Simulation summary

formula	space group	case	functional	remark	result
a-Al2O3 surface at a coverage of 7.2 OH/nm²	-	band of the Al-O stretch of OH bonded to Al (one mode per cell) at the reacting site after the step O-H* + HfCl4 → O-HfCl3* + HCl, cell covering 1.1 square nanometres	r2SCAN+rVV10	such values missed their lab check in r2SCAN+rVV10; one small patch, and a learned potential made the glass; other bonds also changed, which the equation doesn't show; the product may have lower forms	harmonic wavenumber 886 cm-1; harmonic wavenumber with D in place of H 862 cm-1
amorphous SiO2 with 4.1 OH per nm²	-	band of the bend of OH bonded to Si (the lower in wavenumber of 2 such; 4 modes per cell) at the reacting site before the step O-H* + SiMe3Cl → O-SiMe3* + HCl, 1.5 nm² cell	rev-vdW-DF2	such values missed their lab check in r2SCAN+rVV10; one small patch, and a learned potential made the glass	harmonic wavenumber (intensity-weighted mean) 857 cm-1
HZO (HfZrO4)	Pc, #7	titanium-hydrogen pair (Ti_Hf–H_i), polar orthorhombic phase, Hf and Zr in alternate (001) planes, charge -3, C1 symmetry, local vibrational mode: the 3rd highest of 3	r²SCAN	-	harmonic wavenumber 1071 cm-1
wurtzite GaN	P63mc	Be on Ga's site next to Si on Ga's site, charge 0, Cs symmetry, local vibrational mode: the 3rd highest of 9, mainly a stretch of N-Si	RPBE at r2SCAN's lattice	may lie within the host's longitudinal optical band	harmonic wavenumber 761 cm-1